With DFT-r2SCAN, we obtain for a neutral S vacancy (V_S) (site 2 of 2) in Ta6CoC3S6 [C2/m] (32 atoms per supercell, pure elements as reference) an E_form of 2.8 eV.

Calculations on a neutral native Zn interstitial (Zn_i) in Rb2Zn3O4 [C2/c] (36 atoms per supercell, pure elements as reference) with MACE-MPA-0+D3(BJ) (machine-learned potential) yield an E_form of 3.0 eV.

With DFT (LDA), we obtain for neutral B in an interstitial position (B_i) in Hf3GaN2 [P6_3/mmc] (48 atoms per supercell, pure elements as reference) (remark: doubtful: it includes the strain energy of another functional's geometry) an E_form of 0.2 eV.

With PET-OMat-S (machine-learned potential), we obtain for a neutral Nb vacancy in NbMo4Pt2Cu [P-4m2] (32-atom cell, from the pure elements) an E_form of 2.7 eV.

Calculations on a neutral As vacancy (site 2 of 3) in Ca2Pd3AuAs4 [P-4m2] (40-atom cell, from the pure elements) with DFT-HSE06 (remark: doubtful: it includes the strain energy of another functional's geometry) yield an E_form of 0.9 eV.

With DFT-r2SCAN, we obtain for a neutral Mg-on-Al antisite (Mg_Al) (4-fold site) in BaMgAl2Si [Imm2] (25 atoms per supercell, pure elements as reference) an E_form of -0.1 eV.

With DFT-HSE06, we obtain for a neutral Cu vacancy in CaMg6Cu6 [P6/mmm] (39-atom cell, from the pure elements) (remark: doubtful: it includes the strain energy of another functional's geometry) an E_form of 0.9 eV.

Calculations on a neutral In vacancy (V_In) (site 1 of 2) in ordered In0.75Ga0.25N [P-4m2] (32 atoms per supercell, pure elements as reference) with DFT-r2SCAN yield an E_form of 6.1 eV.

Calculations on a neutral Si vacancy (V_Si) (site 1 of 4) in PbSi2C3 [P3m1] (36 atoms per supercell, pure elements as reference) with rSCAN (remark: doubtful: it includes the strain energy of another functional's geometry) yield an E_form of 2.7 eV.

With r²SCAN+rVV10, we obtain for a neutral As-on-W antisite (As_W) in WAs2 [C2/m] (supercell size: 36 atoms, chemical potential limit: As-rich) an E_form of 2.2 eV.

With MACE-MPA-0 (machine-learned potential), we obtain for a neutral native N interstitial (N_i) in Zr5N5O2 [C2/m] (36 atoms per supercell, pure elements as reference) an E_form of 2.5 eV.

With PET-OMat-S (machine-learned potential), we obtain for a neutral H interstitial in Ta3Mo5 [Im-3m] (32-atom cell, Ta-rich) an E_form of 0.0 eV.